* FeV₃Ta₂ (R3̄m): r²SCAN unsigned on-site spin magnetic moment (Fe, w/ SOC) 1.51 μB